DFT results

Within GGA-PBE, WSbBi (#31) is found to have a density of states within about 0.2 eV of the Fermi level of 0.534 states/eV per atom.
Within r²SCAN, CaF2-type CoSi2 is found to have a density of states within about 0.2 eV of the Fermi level of 0.319 states/eV per atom and a mean Fermi velocity of 7.970 10⁵ m/s.